Formula; Space group; System; Functional; CBM depth below vacuum [eV]
1T-hafnium disulphide; -; 2D sheet, 1 layer; DFT (LDA); 5.40
LaNO4; No. 141; (110) facet, 5.0 Å film; PBE0@PBE; 2.22